First-principles data

- a single F adatom on Ru(0001): r2SCAN+rVV10 (remark: the program warned about an electronic state) nearest-neighbour distance to Ru at the preferred adsorption site 2.24 angstrom, height above the topmost atom of the clean surface at the most stable adsorption site 1.63 angstrom, net atomic charge from Bader analysis at the most stable site -0.67 e, abs(m$_{s}$) of the adatom from Hirshfeld partitioning, lowest-energy adsorption site 0.00 μB